DFT results

Calculations on bixbyite In2O3 in Ia-3 ((111) plane strained biaxially by +3%) with DD-r²SCANH yield a calculated energy band gap of 3.21 eV. Experimentally, unstrained In2O3 (cubic, Ia-3) has a band gap of 2.8 eV (direct). With r2SCAN, we obtain for BeHgS2 in I-42d a calculated energy band gap of 1.90 eV. With SCAN, we obtain for Sc4Pt4BiSb3 in P-43m (remark: doubtful: it includes the strain energy of another functional's geometry) a mixing energy relative to ScPtSb and ScPtBi in the F-43m structure of 0.740 meV per atom. With LDA, we obtain for Sc3CoAl4 in Im-3m a formation energy of -0.28 eV/atom.